DFT results

With ωB97M-V/SMD//B3LYP-D4, we obtain for the fourth transition state in the aqueous oxidation of the Ge-Sn bond of GeF3-SnH3 (a cluster model of GeSn) by HO2⁻ (3 further explicit waters, etchant at 1 mol/L, multistep oxidation; at this point: Sn-O forms, Ge-Sn breaks and Ge-O breaks) a Ge-Sn WBO (bond to leaving group) of 0.59, a partial charge on the central Ge from IAO population analysis of 1.25 e and an intrinsic atomic orbital (IAO) charge of the departing tin of 0.78 e.